Simulation summary

Crystal, Case, Theory, Remark, Result
pristine Ru(0001), "reaction RuO4 → RuO3* + O* at a full inhibitor layer of methanethiol (bound by MeSH → CH3S* + ½ H2; 6.3 per nm²), 1.57 nm² supercell", optB88-vdW//r2SCAN+rVV10, "not checked against measurements; an unconfirmed saddle; other bonds change too; the inhibitors move aside, over an unknown barrier", "transition-state energy relative to the separated reactants -2.11 eV; transition-state destabilization by the inhibitor (positive if raised), inhibited minus uninhibited surface at their respective best sites 2.45 eV"
pristine Cu(111), "reaction HfCp2Cl2 → Hf(C5H5)2Cl* + Cl* (HfCp2Cl2 = dichlorobis(cyclopentadienyl)hafnium) at a full inhibitor layer of acetic acid (bound by AcOH → C2H3O2* + ½ H2; 6.7 per nm²), less one molecule per cell,, 1.48 nm² supercell", r2SCAN+rVV10, "not checked against measurements; the inhibitors move aside, over an unknown barrier", "transition-state energy relative to the separated reactants 0.94 eV; barrier height measured from the adsorbed state 1.62 eV; transition-state destabilization by the inhibitor (positive if raised), inhibited minus uninhibited surface at their respective best sites 1.65 eV"
a-SiO2 slab with 4.1 surface OH per nm², "reaction O-H* + MoO2Cl2 → O-MoO2Cl* + HCl at a full inhibitor layer of (dimethylamino)trimethylsilane (bound by SiMe3(NMe2) + H* → SiC3H9* + C2H7N; 2.8 per nm²), less one molecule per cell,, 1.45 nm² supercell", HSE06-D3(BJ)//r2SCAN+rVV10, not checked against measurements; one patch of a glass that a learned potential made; the slab has a lower form, "transition-state energy relative to the separated reactants 0.24 eV; barrier height measured from the adsorbed state 0.81 eV; reaction energy to the adsorbed products, relative to the separated reactants -0.25 eV; ΔE, separated reactants → separated products 0.07 eV"
bare W(110), "reaction HfI4 → HfI3* + I* at a full inhibitor layer of bis(dimethylamino)dimethylsilane (bound by SiMe2(NMe2)2 → SiC4H12N* + C2H6N*; 1.3 per nm²), 1.48 nm² cell", r2SCAN+rVV10, "not checked against measurements; the inhibitors move aside, over an unknown barrier; the top may be a constrained point on the way into the layer", "transition-state energy relative to the separated reactants 0.39 eV; transition-state destabilization by the inhibitor (positive if raised), inhibited minus uninhibited surface at their respective best sites 5.59 eV"
hydrogenated amorphous silicon carbonitride (SiCN:H) with 39% H (modelled as Si36N22C28H54), "reaction Si-N + H2S → Si-SH + H-N of one molecule with one Si-N bond, at one 1.75 Å bond picked as typical, with the attacked Si bonded to 1 N and 3 C, and the leaving N to 3 Si at angles of 119° and 143° to the bond", r2SCAN on r2SCAN+rVV10 geometries, "barely checked against measurements; the glass is a bond-switching model; probably about 0.2 eV too low, to judge by coupled cluster on molecules", TS energy (relative to the isolated molecule and bare glass) 2.34 eV; activation energy relative to the molecule's lowest-energy state next to the bond 2.23 eV
bare Mo(110), "reaction AlEt3 → C6H14Al* + H* (by C-H scission; AlEt3 = triethylaluminium) at a full inhibitor layer of butanethiol (bound by BuSH → C4H9S* + ½ H2; 5.9 per nm²), less one molecule per cell,, 1.54 nm² cell", rev-vdW-DF2//r2SCAN+rVV10, "not checked against measurements; an unconfirmed saddle; the inhibitors move aside, over an unknown barrier; the top may be a constrained point on the way into the layer", "transition-state energy relative to the separated reactants 1.33 eV; barrier height measured from the adsorbed state 1.86 eV; transition-state destabilization by the inhibitor (positive if raised), inhibited minus uninhibited surface at their respective best sites 3.18 eV"
glassy Si3N4, "reaction Si-N + H2 → Si-H + H-N of one molecule with one Si-N bond, attack at the Si of one SiN4 unit, 1.75 Å bond taken as typical, leaving N shared by 3 Si at 113° and 123° to this bond", r2SCAN on r2SCAN+rVV10 geometries, "barely checked against measurements; a learned potential made the glass; probably about 0.2 eV too low, to judge by coupled cluster on molecules; the attacked bond doesn't fully break", TS energy (relative to the isolated molecule and bare glass) 2.54 eV; activation energy relative to the molecule's lowest-energy state next to the bond 1.46 eV
a-Al2O3 slab with 7.2 surface OH per nm², "reaction Mo(CO)6 → Mo(CO)5* + CO at a full inhibitor layer of butyl(dimethylamino)dimethylsilane (bound by SiMe2(nBu)(NMe2) + H* → SiC6H15* + C2H7N; 2.7 per nm²), 1.11 nm² supercell", HSE06-D3(BJ)//r2SCAN+rVV10, "not checked against measurements; from a constrained structure, not a true saddle; one patch of a glass that a learned potential made; the slab has a lower form", transition-state energy relative to the separated reactants 5.59 eV; barrier height measured from the adsorbed state 6.08 eV
a-HfO2 slab with 6.7 surface OH per nm², "reaction O-H* + Hf(NMe2)4 → O-Hf(NMe2)3* + HNMe2 (Hf(NMe2)4 = tetrakis(dimethylamido)hafnium) at a full inhibitor layer of iodoethane (bound by EtI → C2H5* + I*; 1.7 per nm²), less one molecule per cell,, 1.19 nm² supercell", optB88-vdW//r2SCAN+rVV10, not checked against measurements; one patch of a glass that a learned potential made; other bonds change too, "transition-state energy relative to the separated reactants -1.18 eV; barrier height measured from the adsorbed state 0.44 eV; transition-state destabilization by the inhibitor (positive if raised), inhibited minus uninhibited surface at their respective best sites 0.83 eV; reaction energy to the adsorbed products, relative to the separated reactants -2.31 eV; ΔE, separated reactants → separated products -1.54 eV"
pristine (100) surface of TiN, "reaction Ru(tmm)(CO)3 → Ru(tmm)(CO)2* + CO* (Ru(tmm)(CO)3 = tricarbonyl(trimethylenemethane)ruthenium) at a full inhibitor layer of N,N-dimethylaniline (bound by PhNMe2 → C8H10N* + ½ H2; 2.2 per nm²), less one molecule per cell,, 1.78 nm² supercell", r2SCAN+rVV10, not checked against measurements; its electronic state is in doubt, "transition-state energy relative to the separated reactants -0.71 eV; barrier height measured from the adsorbed state 0.34 eV; transition-state destabilization by the inhibitor (positive if raised), inhibited minus uninhibited surface at their respective best sites 0.06 eV; reaction energy to the adsorbed products, relative to the separated reactants -1.05 eV"
amorphous InGaZnO4 with 6.9 OH per nm², "reaction O-GaEt2* + H2O → O-GaEt(OH)* + C2H6 (co-reactant's ligand exchange; following O-H* + GaEt3 → O-GaEt2* + C2H6; the grafted Ga is bonded to two O of the surface), 1.16 nm² cell", rev-vdW-DF2//r2SCAN+rVV10, r2SCAN+rVV10 missed its lab check on barriers; a lower path may exist; one patch of a glass that a learned potential made, "transition-state energy relative to the separated reactants 0.48 eV; E_a,rev (from adsorbed products) 1.57 eV"
a-SiBCN containing 8 at.% H (Si28B24N54C8H10 cell), "reaction B-N + HF → B-F + H-N of one molecule with one B-N bond, for a typical B–N bond of 1.51 Å, with 2 N and 1 C neighbors on the attacked B and 1 B and 2 Si on the leaving N, whose other bonds make angles of 124° and 140° with this bond", r2SCAN on r2SCAN+rVV10 geometries, "barely checked against measurements; the glass is a bond-switching model; this glass's gap and easiest reactions may be those of defects; probably about 0.2 eV too low, to judge by coupled cluster on molecules; the attacked bond doesn't fully break", TS energy (relative to the isolated molecule and bare glass) 0.85 eV; activation energy relative to the molecule's lowest-energy state next to the bond 0.43 eV